Calculated properties

According to HSE06, cubic copper cobalt oxide Cu3Co4O12 (space group Im-3, no. 204) has a largest sphere-integrated Co moment magnitude of 0.94 μB.
According to GW (G0W0 from r2SCAN), Cu4TiS4 (space group I-42m) has a calculated electronic band gap of 2.29 eV.
According to r2SCAN with HSE06 band edges, a missing neodymium atom in double perovskite Sr2NdTaO6 (remark: 4f levels left out) has a (3+/2+) thermodynamic transition level above the valence band edge of 0.70 eV and a (3+/2+) thermodynamic transition level below the conduction band edge of 4.57 eV.
According to r2SCAN + SOC, conduction electrons in α-BaAl2Ge2 (remark: The undoped crystal's own electrons and holes change the coefficient by 10 μV/K or more up to 10²⁰ per cm³ at 300 K, up to 10²⁰ at 600 K and up to 10²⁰ at 900 K, and the second set's often at heavier doping and lower temperature too. Those values hang on the overlap, and on giving electrons and holes the same relaxation time. r2SCAN can close a real gap. HSE06 gives these bands no gap) has a thermoelectric power at 300 K and a carrier density of 1e+18 cm⁻³ of -7 μV K⁻¹.
At the r2SCAN level, omeiite (OsAs2) shows an electric field gradient V_zz at Os of 37.0 ×10²¹ V/m², a quadrupole asymmetry parameter for osmium of 0.56, an absolute value of eQV_zz/h at the osmium nucleus of 769 MHz and a highest-frequency Os NQR line of 404 MHz.
According to r2SCAN, Ir2CoSi (space group Cmcm) has an electric field gradient V_zz at Ir of -3.74 ×10²¹ V/m², a quadrupole asymmetry parameter for iridium of 0.18, an absolute value of eQV_zz/h at the iridium nucleus of 73.9 MHz, a highest-frequency Ir NQR line of 37.1 MHz and a quadrupole asymmetry parameter for cobalt of 0.02.
According to r2SCAN, Mg2Ir5AlSi2 (space group P4/mbm) has a quadrupole asymmetry parameter for silicon of 0.57.
At the r2SCAN level, tetragonal Sr2CuZn4Ga3 intermetallic (space group P-4m2, no. 115) shows an elastic stiffness C12 of 14.5 GPa and an elastic stiffness C44 of 16.9 GPa.
According to r2SCAN+rVV10, Ag2Al2Te3S (space group C2) has a root-mean-square displacement of silver atoms along a at 298 K of 0.175 Å, a root mean square displacement (RMSD) of Ag along the crystallographic b axis at 298 K of 0.163 Å, an rms thermal displacement of Ag atoms parallel to c at 298 K of 0.180 Å, a root-mean-square displacement of aluminum atoms along a at 298 K of 0.110 Å, a root mean square displacement (RMSD) of Al along the crystallographic b axis at 298 K of 0.117 Å and an rms thermal displacement of Al atoms parallel to c at 298 K of 0.115 Å.
At the r2SCAN level, trigonal cesium palladium iridium oxide Cs2PdIrO6 (space group P-3m1, no. 164) shows an absolute value of eQV_zz/h at the iridium nucleus of 48.2 MHz and a highest-frequency Ir NQR line of 24.1 MHz.
At the r2SCAN level, orthorhombic cesium vanadium oxide CsVO3 (space group Pbcm, no. 57) (at T = 300 K) shows a κ_lat of 1.3 W m⁻¹ K⁻¹, a lattice thermal conductivity κ_pure of isotopically pure material of 1.3 W m⁻¹ K⁻¹, a lattice thermal conductivity at a crystallite size of 100 nm of 1.2 W m⁻¹ K⁻¹, a lattice contribution to the thermal diffusivity of 0.77 mm²/s and a mode-heat-capacity-weighted average anharmonic linewidth as a percentage of frequency of 4.8.
According to r2SCAN with HSE06 band edges, Ni on Nb's site in fergusonite LuNbO4 (space group C2/c) (in the growth that favours it most) (remark: further charges may be stable) has a formation energy (charge +3, Fermi level at VBM) of 0.84 eV, a formation energy (charge +2, Fermi level at VBM) of 0.94 eV, a formation energy (charge +1, Fermi level at VBM) of 2.33 eV, a formation energy (charge 0, Fermi level at VBM) of 3.63 eV, a formation energy (charge -1, Fermi level at VBM) of 5.00 eV and a formation energy (charge -2, Fermi level at VBM) of 6.83 eV.
At the r2SCAN+rVV10 with HSE06 band edges level, R3m MoS2(0001) on top of P63/mmc K3Bi(0001) (remark: this method missed its lab check) shows a conduction band offset ΔE_c (positive if lower in the substrate) of 0.33 eV.
At the r2SCAN+rVV10 level, Dy6FeTe2 (space group P-62m) shows a hull distance of 3 meV atom⁻¹.
According to r2SCAN with HSE06 band edges, niobium at the hafnium position in orthorhombic barium hafnium fluoride Ba3HfF10 (space group Cmcm, no. 63) (in the growth environment that most promotes this defect) has a formation energy (E_F = E_g/2) of -0.78 eV.
According to r2SCAN, orthorhombic VRhAu intermetallic (space group Cmcm, no. 63) has an electric field gradient V_zz at Au of -16.0 ×10²¹ V/m², a quadrupole asymmetry parameter for gold of 0.44, an absolute value of eQV_zz/h at the gold nucleus of 211 MHz and a highest-frequency Au NQR line of 109 MHz.
At the HSE06 + SOC level, Zr3AlC2 MAX phase (space group P63/mmc, no. 194) shows an intrinsic σ/τ along c at 300 K of 81 ×10¹⁸ per Ω m s, an intrinsic σ/τ along c at 600 K of 86 ×10¹⁸ per Ω m s and an intrinsic σ/τ along c at 900 K of 91 ×10¹⁸ per Ω m s.
At the HSE06 + SOC level, hexagonal niobium aluminum carbide Nb4AlC3 (space group P63/mmc, no. 194) shows a 300 K conductivity-to-relaxation-time ratio (undoped) of 210 ×10¹⁸ per Ω m s, a 600 K conductivity-to-relaxation-time ratio (undoped) of 210 ×10¹⁸ per Ω m s and a 900 K conductivity-to-relaxation-time ratio (undoped) of 210 ×10¹⁸ per Ω m s.
At the r2SCAN + SOC level, tetragonal As2 Mn1 Ni7 Te2 (space group I4/mmm, no. 139) shows an orbital moment per Mn atom (M ∥ c) of 0.017 μB and an orbital moment per Mn atom (M ∥ a) of 0.014 μB.
At the r2SCAN level, tetragonal cerium palladium germanide CePd2Ge2 (space group I4/mmm, no. 139) shows an average second-order on-site IFC of Ce atoms of 81 N/m, an average second-order on-site IFC of Pd atoms of 85 N/m and an average second-order on-site IFC of Ge atoms of 131 N/m.
According to r2SCAN + SOC, monoclinic rubidium manganese indium iodide RbMnInI4 (space group P21/m, no. 11) has a Mn orbital magnetic moment (spin quantization axis along b) of 0.035 μB and an orbital magnetic moment of manganese with spins along [1 0 0.58] of 0.028 μB.
At the r2SCAN level, triclinic Ga1 O3 P1 S1 (space group P1, no. 1) (at T = 300 K) shows a κ_L,a of 7.6 W m⁻¹ K⁻¹, a κ_lat (b axis) of 8.8 W m⁻¹ K⁻¹ and a lattice thermal conductivity along the c axis of 10 W m⁻¹ K⁻¹.
At the r2SCAN + SOC level, tetragonal lanthanum manganese silver germanide LaMnAgGe2 (space group I-4m2, no. 119) shows an orbital moment per Mn atom (M ∥ c) of 0.009 μB, an orbital moment per Ag atom (M ∥ c) of 0.005 μB and an orbital moment per Mn atom (M ∥ a) of 0.009 μB.
According to r2SCAN with HSE06 band edges, a native oxygen interstitial in monoclinic calcium titanium oxide Ca2Ti3O8 (space group C2/m, no. 12) (remark: further charges may be stable) has a (3+/2+) thermodynamic transition level above the valence band edge of 0.88 eV.
According to HSE06, nitrogen at the oxygen position next to calcium at the lanthanum position in rhombohedral LaAlO3 (space group R-3c, no. 167) (remark: the host may rearrange around Ca_La–N_O(+1)) has a (2+/+) thermodynamic transition level above the valence band edge of 1.44 eV, a (2+/+) thermodynamic transition level below the conduction band edge of 4.02 eV, a (+/-) thermodynamic transition level above the valence band edge of 1.73 eV and a (+/-) thermodynamic transition level below the conduction band edge of 3.73 eV.
At the r2SCAN+rVV10 level, monoclinic iron vanadium selenide FeVSe3 (space group P21, no. 4) shows a mean atoms-in-molecules (AIM) basin volume for Fe of 12.7 Å^3, a mean atoms-in-molecules (AIM) basin volume for V of 10.4 Å^3 and a mean atoms-in-molecules (AIM) basin volume for Se of 28.0 Å^3.
According to r2SCAN, TiAu2 (space group I4/mmm) has an electric field gradient V_zz at Au of -10.3 ×10²¹ V/m² and a quadrupole asymmetry parameter for gold of 0.00.
According to r2SCAN, Ti4Nb3Pt2 (space group P-3m1) has an electric field gradient V_zz at Pt of -1.84 ×10²¹ V/m² and a quadrupole asymmetry parameter for platinum of 0.00.
According to r2SCAN+rVV10 with HSE06 band edges, P4/nmm BiOCl(001) on top of Cmc21 Ca3Ti2O7(100) (remark: this method missed its lab check) has a conduction band offset ΔE_c (positive if lower in the substrate) of -3.45 eV.
According to r2SCAN, orthorhombic Ba1 F4 O1 Ru1 (space group Pbcm, no. 57) has a root-mean-square displacement of oxygen atoms along a at 298 K of 0.104 Å, a root mean square displacement (RMSD) of O along the crystallographic b axis at 298 K of 0.104 Å, an rms thermal displacement of O atoms parallel to c at 298 K of 0.086 Å, a root-mean-square displacement of fluorine atoms along a at 298 K of 0.127 Å, a root mean square displacement (RMSD) of F along the crystallographic b axis at 298 K of 0.112 Å and an rms thermal displacement of F atoms parallel to c at 298 K of 0.121 Å.
As measured, BaCrO4 (Pnma) has a band gap of 2.63 eV. At the G0W0 and the Bethe-Salpeter equation, for the lowest exciton, which may be dark or indirect level, orthorhombic barium chromium oxide BaCrO4 (space group Pnma, no. 62) (single point on the r2SCAN geometry) shows a calculated optical gap E_opt of 2.76 eV.
At the r2SCAN level, rhombohedral neodymium neptunium oxide NdNpO4 (space group R-3m, no. 166) (remark: 4f levels left out) shows a heat of formation with spin-orbit effects included of -3.593 eV/atom.